## LiAlO2 in Pna21
HSE06 results
minimum optical phonon frequency ω_min at the Γ point (imaginary modes negative): 199.8 cm-1

## cubic Ca1 O4 Sc2 in Fd-3m
r2SCAN results
minimum optical phonon frequency ω_min at the Γ point (imaginary modes negative): 158.0 cm-1
average high-frequency dielectric constant: 3.781
static refractive index n(0) averaged over directions: 1.945
birefringence (ne − no): 0.000